First-principles data

- chalcopyrite CdGeAs2 [I-42d], at 2 GPa: SCAN+rVV10 (remark: doubtful: the gap is so narrow that the bands may be crossed or inverted) theoretical band-gap energy 0.11 eV; vs experiment: CdGeAs2 (I-42d) at ambient pressure: band gap = 0.53 eV
- ScHgIn2 [#123]: vdW-DF theoretical band-gap energy 0.00 eV